First-principles data

Calculations on Sr3Mn2O5Br2 in I4/mmm with PBEsol yield a net spin moment of 0.7 Bohr magnetons per atom.
Calculations on lithium bismuthate (LiBiO3) in R-3 with PBE+D3 yield an electron effective mass m* of 0.33 m_0.